Simulation summary

r2SCAN gives Cu3NbO4 in I-42m an imaginary part of the dielectric constant due to interband transitions at 0.5 eV of 0.90, an imaginary part of the dielectric constant due to interband transitions at 0.75 eV of 0.85, an imaginary part of the dielectric constant due to interband transitions at 1 eV of 0.82, an imaginary part of the dielectric constant due to interband transitions at 1.25 eV of 0.84, an imaginary part of the dielectric constant due to interband transitions at 1.5 eV of 0.92 and an imaginary part of the dielectric constant due to interband transitions at 2 eV of 1.8.

r2SCAN predicts that GaAl3 in I4/mmm has an imaginary part of the dielectric constant due to interband transitions at 3 eV of 6.1 and an imaginary part of the dielectric constant due to interband transitions at 5 eV of 1.2.

r2SCAN predicts that Pd2CuAl in I4/mmm has an imaginary part of the dielectric constant due to interband transitions at 3 eV of 8.1 and an imaginary part of the dielectric constant due to interband transitions at 5 eV of 5.6.

r2SCAN predicts that Sc4Pd3Zn2 in C2/m has an imaginary part of the dielectric constant due to interband transitions at 3 eV of 12 and an imaginary part of the dielectric constant due to interband transitions at 5 eV of 9.5.

r2SCAN predicts that Nb6VAu in Cmmm has an imaginary part of the dielectric constant due to interband transitions at 0.5 eV of 145, an imaginary part of the dielectric constant due to interband transitions at 0.75 eV of 94, an imaginary part of the dielectric constant due to interband transitions at 1 eV of 80, an imaginary part of the dielectric constant due to interband transitions at 1.25 eV of 51, an imaginary part of the dielectric constant due to interband transitions at 1.5 eV of 38 and an imaginary part of the dielectric constant due to interband transitions at 2 eV of 25.

r2SCAN predicts that Ca2Cu4InGa3 in P-4m2 has an imaginary part of the dielectric constant due to interband transitions at 3 eV of 4.8 and an imaginary part of the dielectric constant due to interband transitions at 5 eV of 5.7.

r2SCAN predicts that CaAg4Ga in F-43m has an imaginary part of the dielectric constant due to interband transitions at 3 eV of 6.3 and an imaginary part of the dielectric constant due to interband transitions at 5 eV of 2.8.

r2SCAN gives Sc5TiRu6 in Immm an imaginary part of the dielectric constant due to interband transitions at 3 eV of 17 and an imaginary part of the dielectric constant due to interband transitions at 5 eV of 14.

r2SCAN gives Au4GaSb in P-1 an imaginary part of the dielectric constant due to interband transitions at 0.5 eV of 90, an imaginary part of the dielectric constant due to interband transitions at 0.75 eV of 68, an imaginary part of the dielectric constant due to interband transitions at 1 eV of 57, an imaginary part of the dielectric constant due to interband transitions at 1.25 eV of 44, an imaginary part of the dielectric constant due to interband transitions at 1.5 eV of 33 and an imaginary part of the dielectric constant due to interband transitions at 2 eV of 21.

r2SCAN gives Ta4Nb3Re in P4/mmm an imaginary part of the dielectric constant due to interband transitions at 0.5 eV of 74, an imaginary part of the dielectric constant due to interband transitions at 0.75 eV of 28, an imaginary part of the dielectric constant due to interband transitions at 1 eV of 20, an imaginary part of the dielectric constant due to interband transitions at 1.25 eV of 16, an imaginary part of the dielectric constant due to interband transitions at 1.5 eV of 16 and an imaginary part of the dielectric constant due to interband transitions at 2 eV of 17.

r2SCAN+rVV10 predicts that Ca2AuBi in P4/mmm has an imaginary part of the dielectric constant due to interband transitions at 3 eV of 5.8 and an imaginary part of the dielectric constant due to interband transitions at 5 eV of 6.4.

r2SCAN gives LaAg3Ga3 in P2_1/m an imaginary part of the dielectric constant due to interband transitions at 0.5 eV of 73, an imaginary part of the dielectric constant due to interband transitions at 0.75 eV of 55, an imaginary part of the dielectric constant due to interband transitions at 1 eV of 40, an imaginary part of the dielectric constant due to interband transitions at 1.25 eV of 34, an imaginary part of the dielectric constant due to interband transitions at 1.5 eV of 25 and an imaginary part of the dielectric constant due to interband transitions at 2 eV of 21.

r2SCAN predicts that TiCoIn in Cmcm has an imaginary part of the dielectric constant due to interband transitions at 3 eV of 22 and an imaginary part of the dielectric constant due to interband transitions at 5 eV of 8.2.

r2SCAN gives MgNb4Ru5 in P4/mmm an imaginary part of the dielectric constant due to interband transitions at 0.5 eV of 72, an imaginary part of the dielectric constant due to interband transitions at 0.75 eV of 56, an imaginary part of the dielectric constant due to interband transitions at 1 eV of 34, an imaginary part of the dielectric constant due to interband transitions at 1.25 eV of 29, an imaginary part of the dielectric constant due to interband transitions at 1.5 eV of 25 and an imaginary part of the dielectric constant due to interband transitions at 2 eV of 29.

r2SCAN predicts that Ta3AuC2 in P6_3/mmc has an imaginary part of the dielectric constant due to interband transitions at 0.5 eV of 92, an imaginary part of the dielectric constant due to interband transitions at 0.75 eV of 79, an imaginary part of the dielectric constant due to interband transitions at 1 eV of 36, an imaginary part of the dielectric constant due to interband transitions at 1.25 eV of 27, an imaginary part of the dielectric constant due to interband transitions at 1.5 eV of 29 and an imaginary part of the dielectric constant due to interband transitions at 2 eV of 27.

r2SCAN gives Sc4RhAg3 in P4/mmm an imaginary part of the dielectric constant due to interband transitions at 3 eV of 8.1 and an imaginary part of the dielectric constant due to interband transitions at 5 eV of 6.7.

r2SCAN predicts that La2AgAu3Zn4 in P-4m2 has an imaginary part of the dielectric constant due to interband transitions at 3 eV of 7.3 and an imaginary part of the dielectric constant due to interband transitions at 5 eV of 7.9.

r2SCAN gives MoPt in Pmma an imaginary part of the dielectric constant due to interband transitions at 0.5 eV of 55, an imaginary part of the dielectric constant due to interband transitions at 0.75 eV of 49, an imaginary part of the dielectric constant due to interband transitions at 1 eV of 43, an imaginary part of the dielectric constant due to interband transitions at 1.25 eV of 43, an imaginary part of the dielectric constant due to interband transitions at 1.5 eV of 33 and an imaginary part of the dielectric constant due to interband transitions at 2 eV of 30.

r2SCAN predicts that hafnium diphosphide (HfP2) in I4/mcm has an imaginary part of the dielectric constant due to interband transitions at 3 eV of 16 and an imaginary part of the dielectric constant due to interband transitions at 5 eV of 15.

r2SCAN gives La3Ag2Au in Cmmm an imaginary part of the dielectric constant due to interband transitions at 0.5 eV of 47, an imaginary part of the dielectric constant due to interband transitions at 0.75 eV of 32, an imaginary part of the dielectric constant due to interband transitions at 1 eV of 24, an imaginary part of the dielectric constant due to interband transitions at 1.25 eV of 19, an imaginary part of the dielectric constant due to interband transitions at 1.5 eV of 15 and an imaginary part of the dielectric constant due to interband transitions at 2 eV of 14.

r2SCAN predicts that ZrSe in Pnma has an imaginary part of the dielectric constant due to interband transitions at 3 eV of 11 and an imaginary part of the dielectric constant due to interband transitions at 5 eV of 7.4.

r2SCAN predicts that Ba2Pt3AuGe4 in P-4m2 has an imaginary part of the dielectric constant due to interband transitions at 0.5 eV of 49, an imaginary part of the dielectric constant due to interband transitions at 0.75 eV of 37, an imaginary part of the dielectric constant due to interband transitions at 1 eV of 33, an imaginary part of the dielectric constant due to interband transitions at 1.25 eV of 25, an imaginary part of the dielectric constant due to interband transitions at 1.5 eV of 19 and an imaginary part of the dielectric constant due to interband transitions at 2 eV of 15.

r2SCAN gives Pt6BBi2 in C2/m an imaginary part of the dielectric constant due to interband transitions at 3 eV of 18 and an imaginary part of the dielectric constant due to interband transitions at 5 eV of 9.5.

r2SCAN gives CaNiPdSi2 in I-4m2 an imaginary part of the dielectric constant due to interband transitions at 0.5 eV of 59, an imaginary part of the dielectric constant due to interband transitions at 0.75 eV of 46, an imaginary part of the dielectric constant due to interband transitions at 1 eV of 27, an imaginary part of the dielectric constant due to interband transitions at 1.25 eV of 19, an imaginary part of the dielectric constant due to interband transitions at 1.5 eV of 13 and an imaginary part of the dielectric constant due to interband transitions at 2 eV of 8.5.

r2SCAN predicts that ScTaP2 in R3m has an imaginary part of the dielectric constant due to interband transitions at 0.5 eV of 8.9, an imaginary part of the dielectric constant due to interband transitions at 0.75 eV of 8.6, an imaginary part of the dielectric constant due to interband transitions at 1 eV of 18, an imaginary part of the dielectric constant due to interband transitions at 1.25 eV of 27, an imaginary part of the dielectric constant due to interband transitions at 1.5 eV of 29 and an imaginary part of the dielectric constant due to interband transitions at 2 eV of 20.

r2SCAN gives CaPd2Zn9 in P6/mmm an imaginary part of the dielectric constant due to interband transitions at 0.5 eV of 76, an imaginary part of the dielectric constant due to interband transitions at 0.75 eV of 53, an imaginary part of the dielectric constant due to interband transitions at 1 eV of 56, an imaginary part of the dielectric constant due to interband transitions at 1.25 eV of 46, an imaginary part of the dielectric constant due to interband transitions at 1.5 eV of 33 and an imaginary part of the dielectric constant due to interband transitions at 2 eV of 16.

r2SCAN predicts that CaBe2Ge2-type GdIr2Si2 has an imaginary part of the dielectric constant due to interband transitions at 0.5 eV of 52, an imaginary part of the dielectric constant due to interband transitions at 0.75 eV of 31, an imaginary part of the dielectric constant due to interband transitions at 1 eV of 39, an imaginary part of the dielectric constant due to interband transitions at 1.25 eV of 28, an imaginary part of the dielectric constant due to interband transitions at 1.5 eV of 19 and an imaginary part of the dielectric constant due to interband transitions at 2 eV of 14.

r2SCAN predicts that TaMo in P4/nmm has an imaginary part of the dielectric constant due to interband transitions at 3 eV of 20 and an imaginary part of the dielectric constant due to interband transitions at 5 eV of 19.

r2SCAN gives Fe2NiAuN in P4/mmm an imaginary part of the dielectric constant due to interband transitions at 0.5 eV of 47, an imaginary part of the dielectric constant due to interband transitions at 0.75 eV of 41, an imaginary part of the dielectric constant due to interband transitions at 1 eV of 33, an imaginary part of the dielectric constant due to interband transitions at 1.25 eV of 24, an imaginary part of the dielectric constant due to interband transitions at 1.5 eV of 21 and an imaginary part of the dielectric constant due to interband transitions at 2 eV of 20.

r2SCAN gives Ba3SrPd8 in R3m an imaginary part of the dielectric constant due to interband transitions at 3 eV of 12 and an imaginary part of the dielectric constant due to interband transitions at 5 eV of 7.2.

r2SCAN gives CrRh2Ir in P4/mmm an imaginary part of the dielectric constant due to interband transitions at 3 eV of 17 and an imaginary part of the dielectric constant due to interband transitions at 5 eV of 6.4.

r2SCAN predicts that CaNi2Sn in P6_3/mmc has an imaginary part of the dielectric constant due to interband transitions at 3 eV of 6.1 and an imaginary part of the dielectric constant due to interband transitions at 5 eV of 4.8.